DFT results

CaHSBr(11-20) [P6_3mc, No. 186], 4.3 Å thick film / HSE06 / electron affinity (EA): 2.26 eV
mercuric selenide(100) [Pmn2_1, No. 31], 15.8 Å thick film / PBEsol+D3(BJ) / electron affinity (EA): 4.82 eV
Sr2OTe(110) [Cmcm, No. 63], 12.2 Å thick film / PBEsol / electron affinity (EA): 2.60 eV
Li2ThBr6 [P-31m, No. 162], freestanding sheet, layer count 1 / r2SCAN+D3(BJ) / electron affinity (EA): 3.33 eV